Compound & Symmetry & Method & Remark & Result \\
\hline
double-layer Mg$_{2}$Ga$_{2}$S$_{5}$ & - & r²SCAN+rVV10 & - & normal stiffness 43.5 GPa/nm; shear stiffness 12.7 GPa/nm; gap between the layers' outermost nuclei 3.18 Å \\
MgSe/GaSb heterostructure, (110) orientation, at the in-plane lattice constant of InAs$_{0.75}$P$_{0.25}$ & - & HSE06 + spin-orbit coupling & this method failed a lab check: barrier for electrons & electron barrier from the first layer into the second -0.0344 eV \\
Mo (100)/Fe (100) & - & r²SCAN+rVV10 & - & work of separation 4.08 J/m²; shortest distance across 2.37 Å; contact potential 0.0235 eV \\
Ta$_{2}$O$_{5}$ (110)/rhombohedral Al$_{2}$O$_{3}$ (01$\bar{1}$2), lattice match 2 & - & r²SCAN+rVV10 & - & work of separation 1.37 J/m²; shortest distance across 1.89 Å; interface dipole -0.237 eV \\
Fm-3m ScS(100) on Fm-3m CeO2(110) & - & r²SCAN+rVV10 with HSE06 band edges & this method failed a lab check: a barrier's change between two metals on one substrate & electron barrier 0.710 eV; hole barrier 2.77 eV \\
In (101) contact to BAs (111)B & - & r²SCAN+rVV10 with HSE06 band edges & this method failed a lab check: a barrier's change between two metals on one substrate & electron barrier 1.53 eV; hole barrier 0.229 eV \\
amorphous Al$_{0.8}$La$_{0.2}$O$_{1.5}$ on top of GaN & - & r²SCAN with hybrid band edges & a learned potential made the glass; this method failed a lab check: barrier for electrons & electron barrier 2.34 eV \\
AlSc on amorphous ZrO2 & - & r2SCAN & a learned potential made the glass; this method failed a lab check: effective work function on HfO₂ & effective work function 3.68 eV \\
LaPt$_{2}$ (111)/Sb$_{2}$Te (0001) & - & r²SCAN+rVV10 & - & work of separation 1.94 J/m²; shortest distance across 2.63 Å; contact potential -2.01 eV \\
Ga$_{2}$AsP (001) contacted by Al & - & r²SCAN with HSE06 band edges & this method failed a lab check: a barrier's change between two contacts on one III–V crystal; this method failed a lab check: a barrier's change between two nitrides or other such compounds on Si or Ge & electron barrier 1.10 eV; hole barrier 0.703 eV \\
LaS (100)/La$_{2}$O$_{2}$Te (103) & - & r²SCAN+rVV10 & this method failed a lab check: work of separation & work of separation 0.984 J/m² \\
Li$_{3}$As (10$\bar{1}$0)/BP (110) & - & r²SCAN+rVV10 & - & work of separation 0.616 J/m²; shortest distance across 2.20 Å; interface dipole -2.32 eV \\
Hg$_{2}$Ca$_{3}$ & P4/mbm & r2SCAN & - & density 5.74 g/cm³; energy above competing phases -1 meV/atom; cohesive energy 1.95 eV/atom; states at Fermi level 0.72 per eV per atom \\
GaSe (0001) [P6$_{3}$/mmc]/ScPO$_{4}$ (100) heterostructure & - & r²SCAN+rVV10 with HSE06 band edges & - & valence offset (film less substrate) 3.61 eV; conduction offset (film less substrate) -1.31 eV \\
Pm-3m KMnF3(100) on Fm-3m AgBr(100) & - & r²SCAN+rVV10 with HSE06 band edges & - & valence offset (film less substrate) -0.382 eV; conduction offset (film less substrate) 2.75 eV \\
Ag(111) on MoC(10−11) (tungsten carbide structure) & - & r²SCAN+rVV10 & - & work of separation 2.35 J/m²; work of adhesion (at most twice the metal's surface energy) 2.35 J/m²; contact angle 25.7 degrees; spacing 2.38 Å \\
PtGe$_{2}$ (010)/Au (100) & - & r²SCAN+rVV10 & - & work of separation 2.27 J/m²; shortest distance across 2.59 Å; contact potential -0.425 eV \\
TaNi$_{2}$ (110)/rhombohedral Ga$_{2}$O$_{3}$ (0001) & - & r²SCAN+rVV10 & this method failed a lab check: work of separation & work of separation 2.18 J/m² \\
AlGaAs$_{2}$ (110) contacted by PtGe & - & r²SCAN with HSE06 band edges & this method failed a lab check: a barrier's change between two contacts on one III–V crystal; this method failed a lab check: a barrier's change between two nitrides or other such compounds on Si or Ge & electron barrier 1.00 eV; hole barrier 0.734 eV \\
LaMg (100)/CaF$_{2}$ (111) & - & r²SCAN+rVV10 & - & shortest distance across 2.60 Å; interface dipole 0.917 eV \\
Ta$_{3}$B$_{2}$ (100)/TiO$_{2}$ (110) [P4$_{2}$/mnm] & - & r²SCAN+rVV10 & - & shortest distance across 1.46 Å; interface dipole -0.980 eV \\
ErMg (100) contact to GeS (100), lattice match 2 & - & r²SCAN+rVV10 with HSE06 band edges & this method failed a lab check: a barrier's change between two metals on one substrate; 4f levels left out & electron barrier 0.411 eV; hole barrier 1.28 eV \\
Nb (100)/BaSe (100) & - & r²SCAN+rVV10 & this method failed a lab check: work of separation & work of separation 1.24 J/m² \\
Hg$_{0.125}$Cd$_{0.875}$Se$_{0.125}$Te$_{0.875}$/Hg$_{0.3125}$Mg$_{0.6875}$Te heterostructure, (001) orientation, at the in-plane lattice constant of Zn$_{0.1875}$Cd$_{0.8125}$Te & - & HSE06 + spin-orbit coupling & - & electron barrier from the first layer into the second 0.411 eV; hole barrier from the first layer into the second 0.264 eV; theoretical first layer's gap 0.937 eV; theoretical second layer's gap 1.61 eV \\
Cu (111) contact to Ca$_{2}$GeO$_{4}$ (100) & - & r²SCAN+rVV10 with HSE06 band edges & this method failed a lab check: a barrier's change between two metals on one substrate & electron barrier 1.84 eV; hole barrier 3.61 eV \\
K$_{2}$Te (110)/InP (110) heterostructure & - & r²SCAN+rVV10 with HSE06 band edges & - & valence offset (film less substrate) -0.719 eV; conduction offset (film less substrate) 0.681 eV \\
InGaAs$_{2}$ (001) [zincblende (100)]/Ga$_{2}$AsP (100) [zincblende (110)] heterostructure & - & r²SCAN+rVV10 with HSE06 band edges & - & valence offset (film less substrate) -0.0414 eV; conduction offset (film less substrate) -1.24 eV \\
monolayer WSe2 on Cr(110) & - & r²SCAN+rVV10 & - & unrelaxed work of separation 1.44 J/m²; spacing 2.35 Å; work function of the contact 4.86 eV; change of vacuum level on adding the sheet -0.692 eV \\
Pnma YScO3(001) on Fm-3m K2Te(110) & - & r²SCAN+rVV10 & - & work of separation 0.810 J/m²; shortest distance across 2.51 Å; interface dipole 0.764 eV \\
Ca(OH)2 on MoSTe & - & r²SCAN+rVV10 with HSE06 band edges & - & electron barrier from the lower sheet into the upper 2.20 eV \\
R-3c LaCuO3(10-14) on Fd-3m Ge(110) & - & r²SCAN+rVV10 & - & shortest distance across 1.78 Å; interface dipole 0.743 eV \\
CH on GaS & - & r²SCAN+rVV10 & - & binding energy 12.7 meV/Å²; spacing 2.75 Å; interface dipole -0.0138 eV \\